Simulation summary

## hexagonal GaN, Ca_Ga–In_Ga, charge 0, spin 1/2, about C1 symmetry, nucleus: Ga with 4 N at 1.93 to 1.96 Å, 1.96 Å from the atom with the most spin
DD-PBE0 on HSE06 geometries results
remark: the isotropic part lacks core polarization
Fermi contact term for ⁶⁹Ga: -90.6 MHz
dipolar hyperfine coupling T(⁶⁹Ga) (A∥ = A_iso + 2T): 1.66 MHz